compound  functional  energy relative to the initial configuration [eV]
Si: silicon with 2 Cu and 1 H added, and 1 Si removed, in charge state +1, structure 18c901  r²SCAN  -1.61